1. clean W(110), MoOCl4 adsorbed on a full inhibitor layer of (dimethylamino)trimethylsilane (bound by SiMe3(NMe2) → SiC5H14N* + ½ H2; 2.0 per nm²), surface cell area 1.48 nm², p = 10 Pa: transition-state theory on optB88-vdW//r2SCAN+rVV10 (remark: not checked against measurements; the inhibitors move aside, over an unknown barrier; with estimated vibrations) log10 of the equilibrium site occupancy (fraction of sites) by the intact molecule at 400 °C, neglecting reactions 0.0
2. bare TiN(100), MoF6 adsorbed on a full inhibitor layer of ethanol (bound by EtOH → C2H5O* + ½ H2; 6.7 per nm²), less one molecule per cell,, 1.78 nm² cell, gas at 10 Pa: transition-state theory on rev-vdW-DF2//r2SCAN+rVV10 (remark: not checked against measurements; with estimated vibrations) log10 of the equilibrium site occupancy (fraction of sites) by the intact molecule at 400 °C, neglecting reactions 0.0
3. dried a-SiO<sub>2</sub> with strained, exposed Si sites and 1.4 free OH/nm², Mo(CO)6 adsorbed, surface cell area 1.45 nm², p = 10 Pa: transition-state theory on HSE06-D3(BJ)//r2SCAN+rVV10 (remark: not checked against measurements; one patch of a glass that a learned potential made; the slab has a lower form) log10 of the equilibrium site occupancy (fraction of sites) by the intact molecule at 250 °C, neglecting reactions -6.6
4. amorphous Si3N4 with 4.3 NH2 and 4.3 NH per nm², (cyclopentadienyl)tris(dimethylamido)hafnium adsorbed on a full inhibitor layer of CF3COOH (bound by CF3COOH + NH2* → C2O2F3* + NH3; 3.4 per nm²), 1.16 nm² cell, gas at 10 Pa: transition-state theory on optB88-vdW//r2SCAN+rVV10 (remark: not checked against measurements; one patch of a glass that a learned potential made; the slab has a lower form; with estimated vibrations) log10 of the equilibrium site occupancy (fraction of sites) by the intact molecule at 250 °C, neglecting reactions -6.0
5. clean Cu(111), RuO4 adsorbed on a full inhibitor layer of 1-hexyne (bound by BuCCH → C6H9* + ½ H2; 6.1 per nm²), surface cell area 1.48 nm², p = 10 Pa: transition-state theory on optB88-vdW//r2SCAN+rVV10 (remark: not checked against measurements; each molecule is taken to wait as the bound ion; it binds more strongly between the inhibitors; the adsorbed precursor is ionized, so this holds only at about one per cell; with estimated vibrations) log10 of the equilibrium site occupancy (fraction of sites) by the intact molecule at 250 °C, neglecting reactions -2.1
6. amorphous Al2O3 with 7.2 OH per nm², H2 adsorbed on a full inhibitor layer of aniline (bound by aniline + OH* → C6H6N* + H2O; 4.5 per nm²), 1.11 nm² cell, gas at 10 Pa: transition-state theory on ωB97M-V//r2SCAN+rVV10 (remark: r2SCAN+rVV10 missed its lab check on layers' densities and losses; one patch of a glass that a learned potential made; the slab has a lower form) log10 of the equilibrium site occupancy (fraction of sites) by the intact molecule at 250 °C, neglecting reactions -8.7
7. clean Ru(0001), methoxo(methyl)bis(methylcyclopentadienyl)hafnium adsorbed on a full inhibitor layer of trimethoxy(propyl)silane (bound by Si(nPr)(OMe)3 → SiC6H15O3* + ½ H2; 1.9 per nm²), less one molecule per cell,, surface cell area 1.57 nm², p = 10 Pa: transition-state theory on r2SCAN+rVV10 (remark: not checked against measurements; with estimated vibrations) log10 of the equilibrium site occupancy (fraction of sites) by the intact molecule at 250 °C, neglecting reactions -0.1
8. a-HfO<sub>2</sub> (6.7 OH/nm²), tetrakis(dimethylamido)titanium adsorbed, surface cell area 1.19 nm², p = 10 Pa: transition-state theory on optB88-vdW//r2SCAN+rVV10 (remark: not checked against measurements; includes a rearrangement of the surface; one patch of a glass that a learned potential made) log10 of the equilibrium site occupancy (fraction of sites) by the intact molecule at 250 °C, neglecting reactions -3.1
9. AlN(0001), with NH2 on three in four of the top Al atoms and NH3 on the rest, tricarbonyl(1,3-cyclohexadiene)ruthenium adsorbed, 1.00 nm² cell, gas at 10 Pa: transition-state theory on rev-vdW-DF2//r2SCAN+rVV10 (remark: not checked against measurements; the polar slab has an unscreened field) log10 of the equilibrium site occupancy (fraction of sites) by the intact molecule at 250 °C, neglecting reactions -9.7
10. clean Mo(110), MoOCl4 adsorbed on a full inhibitor layer of trimethoxy(propyl)silane (bound by Si(nPr)(OMe)3 → SiC5H13O2* + CH2O* + ½ H2; 2.0 per nm²), less one molecule per cell,, surface cell area 1.54 nm², p = 10 Pa: transition-state theory on optB88-vdW//r2SCAN+rVV10 (remark: not checked against measurements; its electronic state is in doubt; with estimated vibrations) log10 of the equilibrium site occupancy (fraction of sites) by the intact molecule at 400 °C, neglecting reactions 0.0
11. amorphous TiO2 with 4.1 OH per nm², HfCl4 adsorbed on a full inhibitor layer of trimethoxy(propyl)silane (bound by Si(nPr)(OMe)3 + H* → SiC5H13O2* + CH4O; 2.0 per nm²), less one molecule per cell,, 1.46 nm² cell, gas at 10 Pa: transition-state theory on optB88-vdW//r2SCAN+rVV10 (remark: not checked against measurements; one patch of a glass that a learned potential made; with estimated vibrations) log10 of the equilibrium site occupancy (fraction of sites) by the intact molecule at 250 °C, neglecting reactions 0.0